Tl<sub>2</sub>SiSe<sub>3</sub> (space group P-1, triclinic) by AMSET without the carriers' screening of phonons (r2SCAN's bands fitted to HSE06's, with spin-orbit coupling) => AMSET-calculated electron mobility μ<sub>e</sub> at 600 K 6 cm2/V·s, peak n-type thermoelectric power factor S²σ at 600 K from AMSET 7.0 μW/(cm K²), Seebeck coefficient calculated with AMSET at 600 K and an electron concentration of 10¹⁹ cm⁻³ -454 μV K⁻¹, zT_max (n-type, 600 K, assumed κ<sub>lat</sub>) 0.36, AMSET electron mobility along the second-best axis at 600 K 5 cm2/V·s, intrinsic electron–polar-phonon scattering rate at 600 K 430.2 per ps
Dy<sub>3</sub>GaO<sub>6</sub> (space group Cmc2<sub>1</sub>, orthorhombic) by HSE06 (remark: 4f levels left out) => calculated direct band gap 5.47 eV, calculated band-gap energy (incl. SOC) 5.32 eV
Si<sub>2</sub>Se (space group Cmce, orthorhombic), temperature: 300, grain: 20 by Boltzmann equation in r2SCAN => mean phonon Γ/ω at room temperature (r2SCAN BTE) 0.78 %, r2SCAN BTE coherent share of κ<sub>lat</sub> at room temperature 1.16 %
Ca<sub>3</sub>Ni<sub>8</sub>Pt (space group R-3m, rhombohedral) by r2SCAN => G-modulus 55 GPa, Young's modulus (Y) 144 GPa
ZrSnTe (space group I4/mmm, tetragonal) by r2SCAN+rVV10 => magnetic moment per atom 0.00 Bohr magnetons per atom
CsRb<sub>2</sub>Au<sub>7</sub> (space group Amm2, orthorhombic) by r2SCAN => spectral bandwidth of optical hyperbolicity 0.00 eV, C*<sub>ab</sub> 11, CIE 1976 lightness (L*) 66, redness (a*) 0.00, b* (yellowness/blueness) -11, minimum plasma frequency over polarization directions 2.45 eV
Li<sub>2</sub>Ti<sub>3</sub>O<sub>6</sub> (space group Fddd, orthorhombic) by PBEsol => atomic volume 9.2 Å3/atom
Ag3Ge5P6 (space group I-43m) by r2SCAN => D<sub>calc</sub> 5.21 g/cm3, energy above the convex hull of competing phases -13 meV/atom, cohesive energy 3.50 eV/atom
Ti<sub>6</sub>O<sub>11</sub> (space group P-1, triclinic), temperature: 300 by Boltzmann equation in PET-OMat, on a structure that the potential relaxed and DFT didn't => off-diagonal share of the lattice thermal conductivity at room temperature in an MLIP-based BTE calculation 34.09 %, MLIP-BTE ratio of four-phonon to total scattering for heat-conducting modes at room temperature 9.5 %, phonon mean-free-path at a normalised accumulated thermal conductivity of 0.5 at room temperature (Peierls–Boltzmann equation, ML interatomic potential) 15.5 nm, a-axis lattice thermal conductivity at room temperature (BTE, machine-learned potential) 2.73 W/m·K, κ<sub>L</sub> along b at room temperature (BTE, MLIP) 3.11 W/m·K, lattice thermal conductivity along [001] at room temperature obtained by solving the BTE with MLIP force constants 2.37 W/m·K
Mg<sub>4</sub>Te<sub>3</sub>Se (space group P-4m2, tetragonal) by an optimally tuned hybrid with spin-orbit coupling => calculated bandgap 3.66 eV
Sc<sub>3</sub>AgS (space group Pnma, orthorhombic) by r2SCAN => G-modulus 41 GPa, Young's modulus (Y) 105 GPa
MgCdSi<sub>2</sub>As<sub>4</sub> (space group I-4, tetragonal) by HSE06 => calculated direct band gap 1.90 eV
rhombohedral germanium(II) telluride by rev-vdW-DF2 => D<sub>calc</sub> 6.03 g/cm3, energy above the convex hull of competing phases -52 meV/atom [experiment: density = 6.14 g/cm³]
Zn<sub>2</sub>SiO<sub>5</sub> (space group Imm2, orthorhombic) by time-dependent r2SCAN => main peak position of the TDDFT energy-loss function 20.7 eV
Sc4TaN5 (space group I4/m) by r2SCAN => atomic volume 11.1 Å3/atom
Pb<sub>2</sub>Bi<sub>2</sub>Te<sub>4</sub>S (space group P-3m1, trigonal) by r2SCAN+rVV10 => phonon mean free path at 50% cumulative lattice thermal conductivity at room temperature (BTE, r2SCAN) 14.9 nm, κ<sub>L</sub> (avg., isotopically pure, 300 K, r2SCAN-BTE) 0.90 W/m·K, 4ph scattering rate Γ<sub>4ph</sub> normalised by the total rate for heat-carrying modes at room temperature (BTE with r2SCAN force constants) 13.0 %, lattice contribution to the thermal conductivity at room temperature, maximized over direction (Boltzmann equation, r2SCAN functional) 1.09 W/m·K
LiSr<sub>2</sub>ReO<sub>6</sub> (space group I4/m, tetragonal), gap: HSE06, wavelength: 2000, pitch: 900, height: 1000 by r2SCAN+rVV10 with the gap of HSE06, with independent particles => film n at 2000 nm 2.24, extinction coefficient k of the film at 2000 nm 0.00
Zr<sub>4</sub>TlC<sub>3</sub>(10-10) surface (space group P6<sub>3</sub>/mmc, hexagonal) by r2SCAN => surface formation energy 1.95 J m-2
monticellite (calcium magnesium orthosilicate) by DD-RSH-CAM => calculated lowest direct band-to-band transition energy minus band gap in DD-RSH-CAM 0.00 eV
Mn<sub>3</sub>Fe (space group Pmmm, orthorhombic) by r2SCAN+rVV10 => stabilisation energy of non-collinear magnetic order with respect to the lowest-energy collinear order 0.0 meV per magnetic atom, energy lowering due to spin noncollinearity with the structure frozen 0.0 meV per magnetic atom, energy gain of noncoplanar order over the lowest coplanar or collinear state 0.0 meV per magnetic atom, stabilization energy of the most stable spin configuration found, collinear or not, relative to the trial's own configuration 0.0 meV per magnetic atom, net magnetisation per magnetic atom with non-collinear spins allowed 1.38 Bohr magnetons, net magnetization μ₀M with unconstrained spin directions 1.24 T
Nb<sub>5</sub>Rh (space group Cmmm, orthorhombic) by PBEsol => formation enthalpy -0.18 eV/atom
Zr<sub>4</sub>SiC<sub>3</sub> (space group P6<sub>3</sub>/mmc, hexagonal) by PBEsol => 300 K nanowire resistivity for a square cross section 8 nm on a side 43.7 μΩ·cm
Re<sub>7</sub>Ni<sub>9</sub>(101) surface (space group I4/mmm, tetragonal) by r2SCAN => surface formation energy 2.84 J m-2
AgMg2InSe4 (space group Cm), (11-2) surface by r2SCAN => surface formation energy 0.46 J m-2
Ag<sub>2</sub>CdGeTe<sub>4</sub> (space group I-4, tetragonal), temperature: 300, grain: 20, mass of: Ag, mass: 63.5 by Boltzmann equation in r2SCAN+rVV10, with Ag's mass set to 63.5 => Tr(κ<sub>ph</sub>)/3 at room temperature from the phonon Boltzmann equation at the r2SCAN level, with one atomic species assigned a different mass 0.97 W/m·K, lattice thermal conductivity along the most conductive direction at room temperature (BTE, r2SCAN, atomic mass of one element changed) 0.98 W/m·K, lowest directional κ<sub>L</sub> at room temperature (r2SCAN, phonon BTE, mass of one element altered) 0.95 W/m·K, lattice thermal conductivity anisotropy κ<sub>max</sub>/κ<sub>min</sub> at room temperature with one element's mass changed (BTE, r2SCAN) 1.03, direction-averaged κ<sub>L</sub> at room temperature without isotope scattering (r2SCAN phonon BTE, modified atomic mass for one element) 0.98 W/m·K, average phonon linewidth-to-frequency ratio at room temperature from the r2SCAN Boltzmann transport equation with the mass of one element modified 5.09 %
bismuth disulfide (space group C2/m, monoclinic) by rev-vdW-DF2 => D<sub>calc</sub> 6.30 g/cm3, energy above the convex hull of competing phases 5 meV/atom
ScZr<sub>2</sub>N<sub>3</sub> (space group Immm, orthorhombic) by phonons alone in PBEsol, at 300 K => 300 K mean free path of conduction electrons 8.9 nm
Mg<sub>2</sub>PtO<sub>4</sub> (space group Imma, orthorhombic) by HSE06 => calculated bandgap 2.91 eV
TlIn<sub>5</sub>S<sub>6</sub> (space group P2<sub>1</sub>/m, monoclinic) by r2SCAN+rVV10 => bulk elastic modulus 41 GPa
wolframite indium orthotantalate by HSE06 => high-frequency dielectric constant 4.24, lowest optical phonon frequency at Γ 109 cm^-1, max. Gamma-point phonon frequency (incl. LO/TO splitting) 831 cm^-1
SrCu (space group P6<sub>3</sub>/mmc, hexagonal) by optB86b-vdW => atomic volume 30.3 Å3/atom
Ca4Au5Ge3 (space group Cm) by r2SCAN => avg. imaginary dielectric constant from band-to-band transitions (800–2500 nm) 30.1, volume-normalized absorption cross-section of a small spherical particle in water, averaged over λ = 700–1350 nm 4.7 μm² per μm³, volume-normalized absorption cross-section of a small spherical particle in water, averaged over λ = 400–700 nm 17.7 μm² per μm³